{"compound": "Ti3O3N2", "space_group": "Cmcm", "method": "r2SCAN", "band edge's slope at 300 K (conduction edge at a fixed lattice) [meV/K]": -0.02, "band edge's zero point shift (conduction edge at a fixed lattice) [meV]": -133, "band edge's shift at 300 K (conduction edge at a fixed lattice) [meV]": -130}
{"compound": "Ag2O3 (silver(III) oxide)", "space_group": "Fdd2, No. 43", "method": "r2SCAN", "band edge's slope at 300 K (conduction edge at a fixed lattice) [meV/K]": -0.12, "band edge's zero point shift (conduction edge at a fixed lattice) [meV]": -32, "band edge's shift at 300 K (conduction edge at a fixed lattice) [meV]": -55}
{"compound": "BiRuS", "space_group": "P2_1/c, No. 14", "method": "r2SCAN", "band edge's slope at 300 K (conduction edge at a fixed lattice) [meV/K]": -0.09, "band edge's zero point shift (conduction edge at a fixed lattice) [meV]": -19, "band edge's shift at 300 K (conduction edge at a fixed lattice) [meV]": -36}
{"compound": "BiO2", "space_group": "C2/c", "method": "r2SCAN", "band edge's slope at 300 K (conduction edge at a fixed lattice) [meV/K]": -0.21, "band edge's zero point shift (conduction edge at a fixed lattice) [meV]": -149, "band edge's shift at 300 K (conduction edge at a fixed lattice) [meV]": -180}